Calculated properties

Task: estimate the ωB97X-D3(BJ) result for gaseous IrMe(CO)⁺ (doublet, cation of: carbonyl(methyl)iridium).
Answer: Hirshfeld charge on Ir 0.65 e, Hirshfeld charge on the CH₃ ligand 0.14 e, Hirshfeld charge of the carbonyl ligand 0.22 e, integrated spin density on the Ir atom (Hirshfeld partitioning) 0.99, net Hirshfeld spin population (α − β) on Me 0.00 and Hirshfeld ρs(CO ligand) 0.01